Calculated properties

[HSE06 + SOC] Ba4SnF10 in I4/m, hole carriers (remark: The holes are so heavy that they may hop rather than move in bands, which the calculation assumes): absolute Seebeck coefficient S(T = 600 K) at doping level N = 1e+18 cm⁻³ = 768 uV/K, absolute Seebeck coefficient S(T = 600 K) at doping level N = 1e+19 cm⁻³ = 569 uV/K, absolute Seebeck coefficient S(T = 600 K) at doping level N = 1e+20 cm⁻³ = 370 uV/K, absolute Seebeck coefficient S(T = 600 K) at doping level N = 1e+21 cm⁻³ = 161 uV/K
[r²SCAN + SOC] AgCuHgSiS4 in I-4, electrons (remark: The undoped crystal's own electrons and holes change the coefficient by 10 μV/K or more up to 10¹⁸ per cm³ at 900 K, and the second set's often at heavier doping and lower temperature too. Those values hang on the gap, and on giving electrons and holes the same relaxation time. r2SCAN usually makes a gap too narrow. HSE06 gives these bands a gap of 1.45 eV): absolute Seebeck coefficient S(T = 600 K) at doping level N = 1e+18 cm⁻³ = -372 uV/K, absolute Seebeck coefficient S(T = 600 K) at doping level N = 1e+19 cm⁻³ = -194 uV/K, absolute Seebeck coefficient S(T = 600 K) at doping level N = 1e+20 cm⁻³ = -92 uV/K
[r²SCAN + SOC] Bi14Mo5O36 in C2, electron carriers (remark: The electrons are so heavy that they may hop rather than move in bands, which the calculation assumes): absolute Seebeck coefficient S(T = 600 K) at doping level N = 1e+18 cm⁻³ = -712 uV/K, absolute Seebeck coefficient S(T = 600 K) at doping level N = 1e+19 cm⁻³ = -513 uV/K, absolute Seebeck coefficient S(T = 600 K) at doping level N = 1e+20 cm⁻³ = -316 uV/K, absolute Seebeck coefficient S(T = 600 K) at doping level N = 1e+21 cm⁻³ = -120 uV/K
[HSE06 + SOC] Sr3ScRhO6 in R-3c, electron carriers: absolute Seebeck coefficient S(T = 600 K) at doping level N = 1e+18 cm⁻³ = -831 uV/K, absolute Seebeck coefficient S(T = 600 K) at doping level N = 1e+19 cm⁻³ = -633 uV/K, absolute Seebeck coefficient S(T = 600 K) at doping level N = 1e+20 cm⁻³ = -435 uV/K, absolute Seebeck coefficient S(T = 600 K) at doping level N = 1e+21 cm⁻³ = -240 uV/K
[r²SCAN + SOC] lithium niobate-type MgTiO3, electron carriers: absolute Seebeck coefficient S(T = 600 K) at doping level N = 1e+18 cm⁻³ = -850 uV/K, absolute Seebeck coefficient S(T = 600 K) at doping level N = 1e+19 cm⁻³ = -652 uV/K, absolute Seebeck coefficient S(T = 600 K) at doping level N = 1e+20 cm⁻³ = -454 uV/K, absolute Seebeck coefficient S(T = 600 K) at doping level N = 1e+21 cm⁻³ = -257 uV/K
[HSE06 + SOC] Sr6TeSe5 in C2/m, holes: absolute Seebeck coefficient S(T = 600 K) at doping level N = 1e+18 cm⁻³ = 590 uV/K, absolute Seebeck coefficient S(T = 600 K) at doping level N = 1e+19 cm⁻³ = 392 uV/K, absolute Seebeck coefficient S(T = 600 K) at doping level N = 1e+20 cm⁻³ = 204 uV/K, absolute Seebeck coefficient S(T = 600 K) at doping level N = 1e+21 cm⁻³ = 65 uV/K
[r²SCAN + SOC] Ba5Ti2N6 in P-1, electron carriers: absolute Seebeck coefficient S(T = 600 K) at doping level N = 1e+18 cm⁻³ = -596 uV/K, absolute Seebeck coefficient S(T = 600 K) at doping level N = 1e+19 cm⁻³ = -399 uV/K, absolute Seebeck coefficient S(T = 600 K) at doping level N = 1e+20 cm⁻³ = -208 uV/K, absolute Seebeck coefficient S(T = 600 K) at doping level N = 1e+21 cm⁻³ = -65 uV/K
[HSE06 + SOC] Li4UO5 in I4/m, hole carriers: absolute Seebeck coefficient S(T = 600 K) at doping level N = 1e+18 cm⁻³ = 780 uV/K, absolute Seebeck coefficient S(T = 600 K) at doping level N = 1e+19 cm⁻³ = 582 uV/K, absolute Seebeck coefficient S(T = 600 K) at doping level N = 1e+20 cm⁻³ = 385 uV/K, absolute Seebeck coefficient S(T = 600 K) at doping level N = 1e+21 cm⁻³ = 199 uV/K
[HSE06 + SOC] CaMgTe2 in R-3m, holes: absolute Seebeck coefficient S(T = 600 K) at doping level N = 1e+18 cm⁻³ = 564 uV/K, absolute Seebeck coefficient S(T = 600 K) at doping level N = 1e+19 cm⁻³ = 369 uV/K, absolute Seebeck coefficient S(T = 600 K) at doping level N = 1e+20 cm⁻³ = 188 uV/K, absolute Seebeck coefficient S(T = 600 K) at doping level N = 1e+21 cm⁻³ = 59 uV/K
[HSE06 + SOC] ordered CuIn0.5Al0.5Te2 in I-4, electron carriers: absolute Seebeck coefficient S(T = 600 K) at doping level N = 1e+18 cm⁻³ = -508 uV/K, absolute Seebeck coefficient S(T = 600 K) at doping level N = 1e+19 cm⁻³ = -317 uV/K, absolute Seebeck coefficient S(T = 600 K) at doping level N = 1e+20 cm⁻³ = -158 uV/K, absolute Seebeck coefficient S(T = 600 K) at doping level N = 1e+21 cm⁻³ = -62 uV/K
[r²SCAN + SOC] BaTiV2O8 in C2/m, hole carriers: absolute Seebeck coefficient S(T = 600 K) at doping level N = 1e+18 cm⁻³ = 741 uV/K, absolute Seebeck coefficient S(T = 600 K) at doping level N = 1e+19 cm⁻³ = 542 uV/K, absolute Seebeck coefficient S(T = 600 K) at doping level N = 1e+20 cm⁻³ = 345 uV/K, absolute Seebeck coefficient S(T = 600 K) at doping level N = 1e+21 cm⁻³ = 153 uV/K
[HSE06 + SOC] CuGa2AsSe2 in I-4m2, electrons: absolute Seebeck coefficient S(T = 600 K) at doping level N = 1e+18 cm⁻³ = -289 uV/K, absolute Seebeck coefficient S(T = 600 K) at doping level N = 1e+19 cm⁻³ = -123 uV/K
[r²SCAN + SOC] BaMg3TiN4 in Cm, hole carriers: absolute Seebeck coefficient S(T = 600 K) at doping level N = 1e+18 cm⁻³ = 757 uV/K, absolute Seebeck coefficient S(T = 600 K) at doping level N = 1e+19 cm⁻³ = 559 uV/K, absolute Seebeck coefficient S(T = 600 K) at doping level N = 1e+20 cm⁻³ = 363 uV/K, absolute Seebeck coefficient S(T = 600 K) at doping level N = 1e+21 cm⁻³ = 186 uV/K
[r²SCAN + SOC] AgAlSiS4 in I-4, electrons: absolute Seebeck coefficient S(T = 600 K) at doping level N = 1e+18 cm⁻³ = -609 uV/K, absolute Seebeck coefficient S(T = 600 K) at doping level N = 1e+19 cm⁻³ = -414 uV/K, absolute Seebeck coefficient S(T = 600 K) at doping level N = 1e+20 cm⁻³ = -240 uV/K, absolute Seebeck coefficient S(T = 600 K) at doping level N = 1e+21 cm⁻³ = -103 uV/K
[r²SCAN + SOC] Sr2CaAs2 in Ibam, hole carriers: absolute Seebeck coefficient S(T = 600 K) at doping level N = 1e+18 cm⁻³ = 601 uV/K, absolute Seebeck coefficient S(T = 600 K) at doping level N = 1e+19 cm⁻³ = 404 uV/K, absolute Seebeck coefficient S(T = 600 K) at doping level N = 1e+20 cm⁻³ = 223 uV/K, absolute Seebeck coefficient S(T = 600 K) at doping level N = 1e+21 cm⁻³ = 98 uV/K
[r²SCAN + SOC] BiGaZrO5 in C2/c, hole carriers: absolute Seebeck coefficient S(T = 600 K) at doping level N = 1e+18 cm⁻³ = 633 uV/K, absolute Seebeck coefficient S(T = 600 K) at doping level N = 1e+19 cm⁻³ = 436 uV/K, absolute Seebeck coefficient S(T = 600 K) at doping level N = 1e+20 cm⁻³ = 249 uV/K, absolute Seebeck coefficient S(T = 600 K) at doping level N = 1e+21 cm⁻³ = 116 uV/K
[HSE06 + SOC] Mg2SnF6 in P-31m, hole carriers: absolute Seebeck coefficient S(T = 600 K) at doping level N = 1e+18 cm⁻³ = 700 uV/K, absolute Seebeck coefficient S(T = 600 K) at doping level N = 1e+19 cm⁻³ = 502 uV/K, absolute Seebeck coefficient S(T = 600 K) at doping level N = 1e+20 cm⁻³ = 308 uV/K, absolute Seebeck coefficient S(T = 600 K) at doping level N = 1e+21 cm⁻³ = 144 uV/K
[HSE06 + SOC] tetragonal BaTiO3 in P4mm, hole carriers: absolute Seebeck coefficient S(T = 600 K) at doping level N = 1e+18 cm⁻³ = 711 uV/K, absolute Seebeck coefficient S(T = 600 K) at doping level N = 1e+19 cm⁻³ = 512 uV/K, absolute Seebeck coefficient S(T = 600 K) at doping level N = 1e+20 cm⁻³ = 315 uV/K, absolute Seebeck coefficient S(T = 600 K) at doping level N = 1e+21 cm⁻³ = 126 uV/K
[HSE06 + SOC] kesterite-type Cu2MgSnSe4, electron carriers: absolute Seebeck coefficient S(T = 600 K) at doping level N = 1e+18 cm⁻³ = -338 uV/K, absolute Seebeck coefficient S(T = 600 K) at doping level N = 1e+19 cm⁻³ = -166 uV/K, absolute Seebeck coefficient S(T = 600 K) at doping level N = 1e+20 cm⁻³ = -99 uV/K
[HSE06 + SOC] BaCa2In6O12 in P-6, electrons: absolute Seebeck coefficient S(T = 600 K) at doping level N = 1e+18 cm⁻³ = -418 uV/K, absolute Seebeck coefficient S(T = 600 K) at doping level N = 1e+19 cm⁻³ = -227 uV/K, absolute Seebeck coefficient S(T = 600 K) at doping level N = 1e+20 cm⁻³ = -77 uV/K
[r²SCAN + SOC] AgCd2AlO4 in I-42m, hole carriers (remark: The undoped crystal's own electrons and holes change the coefficient by 10 μV/K or more up to 10¹⁸ per cm³ at 300 K, up to 10²⁰ at 600 K and up to 10²⁰ at 900 K, and the second set's often at heavier doping and lower temperature too. Those values, of which some even have their sign reversed, hang on the gap, and on giving electrons and holes the same relaxation time. r2SCAN usually makes a gap too narrow. HSE06 gives these bands a gap of 1.34 eV): absolute Seebeck coefficient S(T = 600 K) at doping level N = 1e+18 cm⁻³ = -152 uV/K, absolute Seebeck coefficient S(T = 600 K) at doping level N = 1e+19 cm⁻³ = -77 uV/K, absolute Seebeck coefficient S(T = 600 K) at doping level N = 1e+20 cm⁻³ = 342 uV/K, absolute Seebeck coefficient S(T = 600 K) at doping level N = 1e+21 cm⁻³ = 206 uV/K
[HSE06 + SOC] RhSi in P2_1/c, electron carriers: absolute Seebeck coefficient S(T = 600 K) at doping level N = 1e+18 cm⁻³ = -6 uV/K, absolute Seebeck coefficient S(T = 600 K) at doping level N = 1e+19 cm⁻³ = -7 uV/K, absolute Seebeck coefficient S(T = 600 K) at doping level N = 1e+20 cm⁻³ = -17 uV/K, absolute Seebeck coefficient S(T = 600 K) at doping level N = 1e+21 cm⁻³ = -72 uV/K
[HSE06 + SOC] MgTiN2 in Pnma, electrons: absolute Seebeck coefficient S(T = 600 K) at doping level N = 1e+18 cm⁻³ = -588 uV/K, absolute Seebeck coefficient S(T = 600 K) at doping level N = 1e+19 cm⁻³ = -390 uV/K, absolute Seebeck coefficient S(T = 600 K) at doping level N = 1e+20 cm⁻³ = -199 uV/K, absolute Seebeck coefficient S(T = 600 K) at doping level N = 1e+21 cm⁻³ = -61 uV/K
[r²SCAN + SOC] apatite-type Sr10(PO4)6S, hole carriers (remark: The holes are so heavy that they may hop rather than move in bands, which the calculation assumes): absolute Seebeck coefficient S(T = 600 K) at doping level N = 1e+18 cm⁻³ = 750 uV/K, absolute Seebeck coefficient S(T = 600 K) at doping level N = 1e+19 cm⁻³ = 552 uV/K, absolute Seebeck coefficient S(T = 600 K) at doping level N = 1e+20 cm⁻³ = 352 uV/K, absolute Seebeck coefficient S(T = 600 K) at doping level N = 1e+21 cm⁻³ = 143 uV/K
[r²SCAN + SOC] LaF3 in Pmmn, electron carriers (remark: The electrons are so heavy that they may hop rather than move in bands, which the calculation assumes): absolute Seebeck coefficient S(T = 600 K) at doping level N = 1e+18 cm⁻³ = -827 uV/K, absolute Seebeck coefficient S(T = 600 K) at doping level N = 1e+19 cm⁻³ = -629 uV/K, absolute Seebeck coefficient S(T = 600 K) at doping level N = 1e+20 cm⁻³ = -431 uV/K, absolute Seebeck coefficient S(T = 600 K) at doping level N = 1e+21 cm⁻³ = -237 uV/K
[HSE06 + SOC] Sr3ZnSb2O9 in P-3m1, electron carriers: absolute Seebeck coefficient S(T = 600 K) at doping level N = 1e+18 cm⁻³ = -404 uV/K, absolute Seebeck coefficient S(T = 600 K) at doping level N = 1e+19 cm⁻³ = -214 uV/K, absolute Seebeck coefficient S(T = 600 K) at doping level N = 1e+20 cm⁻³ = -70 uV/K
[r²SCAN + SOC] Na3Al(HPO4)(PO4)(OH) in C2/m, hole carriers (remark: The holes are so heavy that they may hop rather than move in bands, which the calculation assumes): absolute Seebeck coefficient S(T = 600 K) at doping level N = 1e+18 cm⁻³ = 762 uV/K, absolute Seebeck coefficient S(T = 600 K) at doping level N = 1e+19 cm⁻³ = 564 uV/K, absolute Seebeck coefficient S(T = 600 K) at doping level N = 1e+20 cm⁻³ = 364 uV/K, absolute Seebeck coefficient S(T = 600 K) at doping level N = 1e+21 cm⁻³ = 158 uV/K
[r²SCAN + SOC] Rb2LiAsO4 in Cmc2_1, electron carriers: absolute Seebeck coefficient S(T = 600 K) at doping level N = 1e+18 cm⁻³ = -485 uV/K, absolute Seebeck coefficient S(T = 600 K) at doping level N = 1e+19 cm⁻³ = -290 uV/K, absolute Seebeck coefficient S(T = 600 K) at doping level N = 1e+20 cm⁻³ = -118 uV/K
[HSE06 + SOC] ordered Mg0.75Hg0.25Se in Pmn2_1, electron carriers: absolute Seebeck coefficient S(T = 600 K) at doping level N = 1e+18 cm⁻³ = -380 uV/K, absolute Seebeck coefficient S(T = 600 K) at doping level N = 1e+19 cm⁻³ = -193 uV/K, absolute Seebeck coefficient S(T = 600 K) at doping level N = 1e+20 cm⁻³ = -62 uV/K
[HSE06 + SOC] LaAlTeO6 in P-31c, electron carriers: absolute Seebeck coefficient S(T = 600 K) at doping level N = 1e+18 cm⁻³ = -531 uV/K, absolute Seebeck coefficient S(T = 600 K) at doping level N = 1e+19 cm⁻³ = -335 uV/K, absolute Seebeck coefficient S(T = 600 K) at doping level N = 1e+20 cm⁻³ = -157 uV/K, absolute Seebeck coefficient S(T = 600 K) at doping level N = 1e+21 cm⁻³ = -56 uV/K
[HSE06 + SOC] TeSe3O in P1, electron carriers: absolute Seebeck coefficient S(T = 600 K) at doping level N = 1e+18 cm⁻³ = -714 uV/K, absolute Seebeck coefficient S(T = 600 K) at doping level N = 1e+19 cm⁻³ = -516 uV/K, absolute Seebeck coefficient S(T = 600 K) at doping level N = 1e+20 cm⁻³ = -319 uV/K, absolute Seebeck coefficient S(T = 600 K) at doping level N = 1e+21 cm⁻³ = -128 uV/K
[HSE06 + SOC] Sr3Rh8B6 in Fmmm, electron carriers: absolute Seebeck coefficient S(T = 600 K) at doping level N = 1e+18 cm⁻³ = 5 uV/K, absolute Seebeck coefficient S(T = 600 K) at doping level N = 1e+19 cm⁻³ = 5 uV/K, absolute Seebeck coefficient S(T = 600 K) at doping level N = 1e+20 cm⁻³ = 5 uV/K, absolute Seebeck coefficient S(T = 600 K) at doping level N = 1e+21 cm⁻³ = 7 uV/K